Calculated properties

monoclinic Cs4Ag2TiWS8 (C2)
functional: DFT-HSE06
density ρ: 3.87 g/cm³

monoclinic Cu2MoO5 (C2/c)
functional: DFT-r2SCAN
density ρ: 5.12 g/cm³
E_hull (compound itself excluded from the hull): 105 meV per atom
cohesive energy: 4.78 eV/atom

monoclinic La3B2 (C2/m)
functional: DFT-r2SCAN
density ρ: 5.89 g/cm³
cohesive energy: 5.12 eV/atom
DOS(E_F): 0.46 per eV per atom

Mo2Se5 (P3)
functional: r2SCAN+rVV10
density ρ: 6.39 g/cm³
E_hull (compound itself excluded from the hull): 28 meV per atom
cohesive energy: 4.26 eV/atom

monoclinic ScBe4C2N (P21/m)
functional: DFT-r2SCAN
density ρ: 3.12 g/cm³
E_hull (compound itself excluded from the hull): 47 meV per atom
cohesive energy: 5.62 eV/atom

triclinic CuSc3O5 (P-1)
functional: DFT-r2SCAN
density ρ: 4.11 g/cm³
E_hull (compound itself excluded from the hull): 77 meV per atom
cohesive energy: 6.58 eV/atom

monoclinic Hf2Mo3O10 (P21/c), spin polarization neglected
functional: DFT-r2SCAN
density ρ: 7.93 g/cm³
cohesive energy: 6.63 eV/atom
DOS(E_F): 0.101 per eV per atom

tetragonal FeCoGe4 (P4/nbm)
functional: DFT-r2SCAN
density ρ: 7.89 g/cm³
E_hull (compound itself excluded from the hull): 188 meV per atom
cohesive energy: 4.04 eV/atom
DOS(E_F): 0.37 per eV per atom

rhombohedral TiTa2VCr5 (R-3m)
functional: DFT-r2SCAN
density ρ: 9.68 g/cm³
E_hull (compound itself excluded from the hull): 53 meV per atom
cohesive energy: 4.73 eV/atom
DOS(E_F): 0.46 per eV per atom

monoclinic ZnAl2SiN4 (P21), spin polarization neglected
functional: DFT-r2SCAN
density ρ: 4.08 g/cm³
cohesive energy: 5.35 eV/atom

Y2PtO5 (C2/m)
functional: DFT-r2SCAN
density ρ: 7.00 g/cm³
E_hull (compound itself excluded from the hull): 49 meV per atom
cohesive energy: 6.22 eV/atom

monoclinic Sc5MgSi (P21/m)
functional: DFT-r2SCAN
density ρ: 2.85 g/cm³
E_hull (compound itself excluded from the hull): 92 meV per atom
cohesive energy: 4.02 eV/atom
DOS(E_F): 0.90 per eV per atom